According to harmonic transition-state theory on r2SCAN+rVV10//rev-vdW-DF2, the bond-breaking step MoO2Cl2* → MoOCl2* + oxygen adatom on molybdenum (321) with a preadsorbed CO density of 7.2 nm⁻² (1.11 nm² surface supercell) (remark: the same calculation in rev-vdW-DF2 missed its lab check on clean surfaces' barriers; the layer rearranges into a higher form than its reference, and a lower one may exist; may be too fast, as any rise to the separated fragments isn't counted) has a log10 of the reactive sticking probability at 300 °C, assuming no blocking by the layer of 0.0.

According to harmonic transition-state theory on r2SCAN+rVV10//rev-vdW-DF2, the elementary step (CH3)2NNH2* ⟶ CH3N(CH2)NH2* + H* on a Ru(0001) surface precovered with hexafluoroacetylacetonate at 1.3 nm⁻² (1.59 nm² cell, hfac: hexafluoroacetylacetonate) (remark: the same calculation in rev-vdW-DF2 missed its lab check on clean surfaces' barriers; any barrier to entering the layer is left out; may be too fast, as any rise to the separated fragments isn't counted) has a log10 of the reactive sticking probability at 300 °C, assuming no blocking by the layer of 0.0.

According to harmonic transition-state theory on r2SCAN+rVV10//rev-vdW-DF2, the reaction Rh(EtCp)(chd)* → Rh(cyclo[C(CHCH3)CHCHCHCH])(chd)* + H* on Rh(111) precovered with 1.3 (EtCp) per nm² (1.57 nm² cell, chd: 1,3-cyclohexadiene) (remark: the same calculation in rev-vdW-DF2 missed its lab check on clean surfaces' barriers; any barrier to entering the layer is left out; the slab's lower magnetic state isn't used; may be too fast, as any rise to the separated fragments isn't counted) has a log10 of the reactive sticking probability at 300 °C, assuming no blocking by the layer of 0.0.

At the harmonic transition-state theory on r2SCAN+rVV10//rev-vdW-DF2 level, NH3(ads) → NH2(ads) + H(ads) on Me-amd-precovered (2.5 nm⁻²) Ir(111) (1.61 nm² cell, Me-amd: N,N'-dimethylacetamidinate) (remark: the same calculation in rev-vdW-DF2 missed its lab check on clean surfaces' barriers; any barrier to entering the layer is left out) shows a log10 of the reactive sticking probability at 300 °C, assuming no blocking by the layer of -3.8.

At the harmonic transition-state theory on RPBE//rev-vdW-DF2 level, the reaction Ni(CH2CHCH2)(Cp)* → Ni(CH2CHCH2)* + (Cp)* on Ni/Si-terminated NiSi(111) precovered with 7.8 Ni per nm² (1.16 nm² cell) (remark: only an estimate, as no saddle converged; may be too fast, as any rise to the separated fragments isn't counted) shows a log10 of the reactive sticking probability at 300 °C of 0.0.